* Ti_i in amorphous Si3N4, charge q = +1, average of all cells: DD-PBE0 on r2SCAN geometries (remark: not checked against measurements; a learned potential made the glass; the guest binds to a flaw of the glass in some cells; a lower path may be missing; charge or spin leaves the guest in some cells) Em (10 Å, from lowest-energy site) 4.09 eV
* extra Ag atom in amorphous hydrogenated SiC (SiC:H) containing 42% H, charge q = +1, average of all cells: HSE06 on r2SCAN geometries (remark: not checked against measurements; the glass is a bond-switching model) Em (10 Å, from lowest-energy site) 0.82 eV